Computed values

Formula, Space group, Case, Theory, Remark, Result
monoclinic Ti7Ga2O6, C2/m, -, r2SCAN meta-GGA, -, shear modulus G 103 GPa; Young's modulus E 259 GPa
cubic VN (100)/tetragonal In (101) interface, -, -, r2SCAN+rVV10, -, work of separation per unit area 0.874 J m⁻²; closest atomic contact across the interface 2.92 Å; contact potential difference (CPD) -0.249 eV
Cmcm NiB(010) on P42/mnm SnO2(110), -, -, r2SCAN+rVV10 with HSE06 band edges, this method failed a lab check: a barrier's change between two metals on one substrate, electron barrier height -0.268 eV; hole barrier height 3.12 eV
MoTeSe on PtTe2, -, -, HSE06 with r2SCAN's spin-orbit shift, -, calculated E_g(PtTe2) 0.646 eV; calculated E_g(MoTeSe) 1.59 eV
"cubic AlAs (111)B/rhombohedral Al2O3 (0001) interface, fit 2", -, -, r2SCAN+rVV10, -, work of separation per unit area 1.91 J m⁻²; closest atomic contact across the interface 1.79 Å; dipole potential step across the interface 0.854 eV
cubic TiN (100)/tetragonal WSi2 (001) interface, -, -, r2SCAN+rVV10, -, work of separation per unit area 1.62 J m⁻²; closest atomic contact across the interface 1.83 Å; contact potential difference (CPD) -1.80 eV
Mg3Al on amorphous HfSiO4, -, -, r2SCAN meta-GGA, a learned potential made the glass; this method failed a lab check: effective work function on HfO₂, "Φ_m,eff 3.64 eV"
orthorhombic V5B6, Amm2, -, r2SCAN meta-GGA, -, ΔE_f -0.89 eV/atom
Ca2MgMn2As2O2, I4/mmm, -, r2SCAN meta-GGA, -, lattice mismatch strain on Fe(001) (best symmetry-preserving match) 1.2 %; smallest commensurate supercell area on Fe(001) with at most 2% strain 16 Å²; misfit strain for the best simple symmetry-preserving match to Fe(001) 1.2 %; epitaxial strain on Fe(001) (best simple match) 1.2 %
TiS2/ML HfSe2 junction, -, -, r2SCAN+rVV10, -, unrelaxed W_sep 0.252 J m⁻²; sheet-to-surface distance 3.31 Å; contact work function 5.98 eV; vacuum level shift on adding the 2D layer -0.166 eV
orthorhombic RuB2 (001)/cubic BaZrO3 (100) Schottky contact, -, -, r2SCAN+rVV10 with HSE06 band edges, this method failed a lab check: a barrier's change between two metals on one substrate, electron barrier height 1.61 eV; hole barrier height 3.07 eV
thortveitite-type In2Ge2O7, C2/m, partner: Ag(001), r2SCAN+rVV10, -, adhesion energy per unit area on Ag(001) calculated with r2SCAN+rVV10 1.04 J m⁻²; r2SCAN+rVV10 wetting ratio with Ag(001) 0.41; interface energy with Ag(001) (r2SCAN+rVV10) 1.37 J m⁻²
R-3c Ni3C(01-12) on P63/mmc Li3As(0001), -, -, r2SCAN+rVV10 with HSE06 band edges, this method failed a lab check: a barrier's change between two metals on one substrate, electron barrier height 0.238 eV; hole barrier height 0.844 eV
tetragonal Pd4Se (001)/rhombohedral BaTiF6 (10-10) interface, -, -, r2SCAN+rVV10, -, closest atomic contact across the interface 2.32 Å; dipole potential step across the interface 0.175 eV
WS2/MoTe2 heterobilayer, -, -, r2SCAN+rVV10 with HSE06 band edges, this method failed a lab check: barrier for holes, VBM of MoTe2 relative to WS2 0.738 eV
hexagonal AlN (11-20) on rhombohedral B6O (01-12), -, -, r2SCAN+rVV10 with HSE06 band edges, -, VBM of AlN relative to B6O -1.58 eV; CBM of AlN relative to B6O 1.26 eV
Mg gate electrode on a-HfSiO4, -, -, r2SCAN with HSE06 band edges, a learned potential made the glass; doubtful, hole barrier height 5.16 eV
Fm-3m NaF(100) on Pm-3m RbCaF3(100), -, -, r2SCAN+rVV10, -, work of separation per unit area 0.805 J m⁻²; closest atomic contact across the interface 2.31 Å; dipole potential step across the interface 0.512 eV
"cubic Au (110)/cubic PbF2 (111) interface, fit 2", -, -, r2SCAN+rVV10, -, closest atomic contact across the interface 2.51 Å; dipole potential step across the interface 0.355 eV
cubic Li (110)/cubic Fe (110) interface, -, -, r2SCAN+rVV10, -, work of separation per unit area 2.21 J m⁻²; closest atomic contact across the interface 2.51 Å; contact potential difference (CPD) -1.77 eV
cubic RuAl (110)/cubic TiPtSn (110) interface, -, -, r2SCAN+rVV10, this method failed a lab check: work of separation, work of separation per unit area 4.57 J m⁻²
trigonal ZrYTe2, P-3m1, -, r2SCAN+rVV10, -, shear modulus G 49 GPa; Young's modulus E 123 GPa
hexagonal TaS2 (0001)/hexagonal ZrB2 (10-11) interface, -, -, r2SCAN+rVV10, -, work of separation per unit area 1.82 J m⁻²; closest atomic contact across the interface 1.94 Å; contact potential difference (CPD) 2.04 eV
hexagonal Ta5N6 (10-12)/trigonal CaSb2O6 (10-11) interface, -, -, r2SCAN+rVV10, this method failed a lab check: work of separation, work of separation per unit area 3.04 J m⁻²
cubic Bi4Si3O12 (110) on cubic CdS (110), -, -, r2SCAN+rVV10 with HSE06 band edges, -, VBM of Bi4Si3O12 relative to CdS -1.36 eV; CBM of Bi4Si3O12 relative to CdS 1.36 eV
Yb3Si5/ZnSe (110), -, -, r2SCAN with HSE06 band edges, this method failed a lab check: a barrier's change between two contacts on one III–V crystal; this method failed a lab check: a barrier's change between two nitrides or other such compounds on Si or Ge, electron barrier height 0.222 eV; hole barrier height 2.07 eV
tetragonal TiSb2 (112)/trigonal SrZn2As2 (0001) interface, -, -, r2SCAN+rVV10, this method failed a lab check: work of separation, work of separation per unit area 0.892 J m⁻²
orthorhombic SrCO3 (001)/tetragonal CuGaS2 (101) interface, -, -, r2SCAN+rVV10, -, work of separation per unit area 0.522 J m⁻²; closest atomic contact across the interface 1.92 Å; dipole potential step across the interface -1.79 eV
TiS2/ML ZrS2 junction, -, -, r2SCAN+rVV10 with HSE06 band edges, "this method failed a lab check: a barrier's change between two contacts, against spectra", electron barrier height 0.863 eV; hole barrier height 1.12 eV
In0.25Ga0.75As/In0.375Al0.625As0.75P0.25 on In0.25Ga0.75As(001), -, -, HSE06 with spin–orbit coupling, -, CBM of In0.375Al0.625As0.75P0.25 relative to In0.25Ga0.75As 0.679 eV; VBM of In0.25Ga0.75As relative to In0.375Al0.625As0.75P0.25 0.394 eV; calculated E_g(In0.25Ga0.75As) 0.883 eV; calculated E_g(In0.375Al0.625As0.75P0.25) 1.96 eV
Zr/SiGe (110), -, -, r2SCAN meta-GGA, -, interfacial energy -1.84 J m⁻²
InxGa1−xAs (x = 0.9375)/InP on a (001) In0.625Al0.375As substrate, -, -, HSE06 with spin–orbit coupling, -, CBM of InP relative to In0.9375Ga0.0625As 0.462 eV; VBM of In0.9375Ga0.0625As relative to InP 0.505 eV; calculated E_g(In0.9375Ga0.0625As) 0.341 eV; calculated E_g(InP) 1.31 eV